OH-terminated α-cristobalite SiO<sub>2</sub>(101) bearing 4.9 single Si–OH groups per square nanometer, C atom (in C2H5Al; bonded to 3 H and Al) of the adsorbed product of the step O-AlMe2* + H → O-AlMe(CH2)* + H2 (earlier: AlMe3 monomer binds at O-H and loses Me as CH4), coverage 0.61 per nm² by PBEsol ΔSCF on r²SCAN+rVV10 geometries (remark: not checked against measurements; the product may have lower forms) -> core-level C 1s binding-energy shift (relative to C bonded to 3 H and Al in gaseous AlMe3) -0.27 eV